First-principles data

Q: What does r2SCAN meta-GGA give for Ga₇AlSi₈O₂₈ [P1]?
A: The net spin moment is 0.00 μB/atom.

Q: What does r2SCAN meta-GGA give for CaAs₂O₆ [P6₃/mcm]?
A: The net spin moment is 0.00 μB/atom.

Task: estimate the r2SCAN meta-GGA result for Fe₈Al₃ [C2/m].
Answer: net spin moment 1.80 μB/atom

Q: What does r2SCAN meta-GGA give for Ag2HgSiS4 [I-42m]?
A: The net spin moment is 0.00 μB/atom.

Q: What does r2SCAN+U give for Na₃₂Mn₇HfO₃₂ [P1] (remark: the magnetic order is undecided)?
A: The net spin moment is 0.29 μB/atom.

Task: estimate the r2SCAN+rVV10 result for BaLaGaO4 [P212121].
Answer: net spin moment 0.00 μB/atom

Q: What does HSE06 hybrid DFT give for Cd₃BeS₄ [I4̄2m]?
A: The net spin moment is 0.00 μB/atom.

Task: estimate the r2SCAN+rVV10 result for Sc2SnTe4 [C2/m].
Answer: net spin moment 0.00 μB/atom